crystal & symmetry & system & functional & remark & result \\
\hline
MgO (magnesium oxide) & - & chromium substitutional on magnesium, lowest-energy configuration for each charge state & HSE06 & the supercell may bias an open shell's anisotropy; not checked against measurements & lowest (most negative or least positive) strain derivative of the formation energy among defect orientations, (001) biaxial tension, charge state +2, Fermi level at the valence band maximum -14 meV/%; (dE_f/dε_∥)_max over orientations, (001) biaxial strain, tension positive, q = +2, E$_{F}$ = E$_{VBM}$ -5 meV/%; minimum ∂E$_{form}$/∂ε over orientations, uniaxial tension along [110] with lateral relaxation, charge state +2, Fermi level at E$_{v}$ -6 meV/%; upper limit over orientations of the formation energy vs. tensile strain slope, uniaxial stress along [110], charge +2, Fermi energy at the valence band edge -3 meV/% \\
COOH adsorbed on the (0001) face of ruthenium already covered with 1.9 cyclopentadienyl ligands per square nanometer & - & A = 1.59 nm² & rev-vdW-DF2 & this method missed its lab check on clean surfaces; the clean surface's cell may differ in width & adsorption energy penalty vs. the clean surface (positive = weaker binding) -0.09 eV \\
decomposition of chemisorbed or physisorbed CH$_{3}$NCH$_{2}$ to surface-bound CH$_{3}$NCH and H on N/Ti-terminated TiN(100) & - & - & harmonic transition-state theory on r2SCAN+rVV10//rev-vdW-DF2 & the same calculation in rev-vdW-DF2 missed its lab check on barriers & log10 of the rate constant of the forward reaction in s⁻¹ at 200 °C 1.2; log10 of the rate constant of the forward reaction in s⁻¹ at 300 °C 3.1; log10 of the rate constant of the forward reaction in s⁻¹ at 400 °C 4.4; lg(k$_{rev}$/s⁻¹) at 300 °C, site-normalised, unit coverages 6.5; log10 of the reactive uptake coefficient per gas-surface collision at T = 300 °C -4.0 \\
aqueous [Pt(C$_{2}$H$_{7}$NO)(H$_{2}$O)$_{2}$]²⁺ ion & - & square planar, singlet, ligand bound by 1 alcohol OH and 1 amine N, protonated at coordinated alcohol O; ligand, in any protonation state: ethanolamine & B3LYP-D4/C-PCM with no outer waters & - & Pt–N(amine) bond length 2.025 Å; bond length from Pt to the ligand's alcohol OH 2.041 Å; distance from Pt to the nearest coordinated water oxygen 2.049 Å; longest Pt–water bond distance 2.090 Å \\
the reaction Co(EtCp)* + O* → Co* + cyclo[C(CH2CH3)(O)CHCHCHCH]* on Co(0001) & - & - & optB88-vdW//rev-vdW-DF2 & this method puts whole depositions too far uphill & energy change of the surface reaction, each species adsorbed on its own 1.43 eV \\
Si0.5Ge0.5(100)-(2×1), with one Cl on each dimer atom & - & etch step (*Ge)(*Si)SiCl2 → the surface without it + SiCl2(g) (SiCl2 leaving; once the site has reacted with 1 HCl), 1.22 nm² cell & HSE06-D3(BJ)//r2SCAN+rVV10 & r2SCAN+rVV10 missed its lab check on barriers; a lower path may exist; includes the strain of a crowded layer; one random arrangement of the alloy; the saddle may be that of another motion & reaction barrier 2.27 eV; highest overall barrier between any state and a later state, with the desorption step counted 3.16 eV \\
gas-phase dissociative electron attachment e⁻ + nBuNH2 → CH3CH2CH2CHNH2⁻ + H & - & parent molecule: butylamine & r2SCAN-D4//ωB97X-D3(BJ) & not checked against measurements & thermodynamic threshold (T = 0 K) 4.10 eV \\
amorphous HfO2 with 6.7 OH per nm² & - & C atom (bonded to 3 H and N; one of 8 alike) of intact adsorbed Zr(NMe2)4, coverage 0.84 per nm² & PBEsol ΔSCF on r2SCAN+rVV10 geometries & its lab check passed, but had no case like this; one small patch, and a learned potential made the glass; at best metastable, as a reacted form is lower; a bond of the surface opens & C 1s XPS peak position on a binding-energy scale zeroed at the adsorbate-free surface's vacuum level and calibrated with one measured line 290.29 eV \\
monoclinic InGaZnO$_{4}$ (IGZO) & P2/m, #10 & pair made of a tin substitutional on gallium and antisite zinc on the gallium sublattice, cation-ordered cell, minimum-energy defect configuration for every charge state & DD-r2SCAN & the supercell may bias an open shell's anisotropy; not checked against measurements & ∂E^f/∂ε$_{biax}$, (001) plane, tensile ε > 0, q = +1, E$_{F}$ = VBM -44 meV/%; linear coefficient of E$_{f}$(ε) for uniaxial stress in the [100] direction, ε > 0 in tension, charge state +1, ε$_{F}$ at the VBM -6 meV/% \\
gas-phase reaction MgCpI → MgCp + I & - & - & ωB97M-V//PBE0-D3(BJ) & not checked against measurements & bond dissociation energy at 298 K (as an enthalpy) 342.7 kJ mol⁻¹; ΔG (298 K, 1 bar) 306 kJ mol⁻¹; ΔG (500 K, 1 bar) 279 kJ mol⁻¹; ΔG (700 K, 1 bar) 252 kJ mol⁻¹ \\
one extra K atom in organosilicate glass (SiCOH) with a 1:1 methyl:Si ratio & - & q = +1, midgap Fermi level, mean over the most stable site in each supercell & r2SCAN+rVV10 on r2SCAN geometries & not checked against measurements; the glass is a bond-switching model & dissolution energy relative to bulk K -1.62 eV; solution energy relative to an isolated K atom -2.54 eV \\
a shorted capacitor of wurtzite AlN (0001) between Ru(0001) electrodes & - & 10 cation planes thick, hcp Ru strained to fit the film, abrupt single-domain model & r2SCAN+rVV10 & not checked against measurements; sensitive to the k-mesh & electric field across the film thickness (negative when opposing the polarisation) 0.8 MV/cm \\
S-doped Ag Σ5 (310)[001] symmetric tilt grain boundary (fcc) & - & A = 1.07 nm² per solute & RPBE & the same calculation in r2SCAN missed its lab check & ΔE$_{seg}$ for the most stable segregation site, bulk Ag substitutional reference (negative = attractive) -0.51 eV \\
bixbyite indium oxide & - & scandium substitutional on indium, charge +1, spin 1/2, on the In site with 6 O at a mean 2.19 Å, about C1 symmetry, nucleus: O with 3 In at 2.10 to 2.28 Å and 1 Sc at 2.17 Å, 2.67 Å from the atom with the most spin & HSE06 & - & isotropic hyperfine parameter a for ¹⁷O -10.4 MHz; ¹⁷O dipolar hyperfine coupling T (A∥ = a$_{iso}$ + 2T) -20.4 MHz; ¹⁷O NQCC -3.85 MHz; η 0.47; net spin within the atom's Voronoi cell 0.118 electrons; spin-up minus spin-down s occupation in the atom's PAW sphere 0.002 electrons \\
amorphous In-Zn oxide (In:Zn = 1:1) & - & In atom (neighbours O at 2.09, 2.15, 2.20, 2.28 and 2.35 Å; H at 1.97 Å; nearest metal In at 3.36 Å; 1.97 Å from the defect) at an O vacancy holding one H (charge +1; as H on metal; the missing O was bonded to 4 In; nearest metals In at 2.1 Å, In at 2.1 Å, In at 2.4 Å, In at 2.5 Å and In at 3.6 Å) & HSE06 ΔSCF on r2SCAN geometries & not checked against measurements; a learned potential made the glass; without the cell's charged background, about 0.2 eV higher per unit of positive charge & In 3d core-level binding energy shift relative to the In average in the defect-free film -0.06 eV \\
F on O's site in amorphous In-Ga-Zn oxide (In:Ga:Zn = 5:1:6) & - & at an O site originally bonded to Zn at 1.91 Å, Zn at 1.93 Å, Zn at 1.94 Å, Zn at 1.98 Å, Fermi level at the conduction band minimum, against ½F2 and ½O2 & r²SCAN & a learned potential made the glass; not checked against measurements; one site in one model; in a larger cell the conduction band may take its electrons & E$_{form}$, charge state -1 0.24 eV \\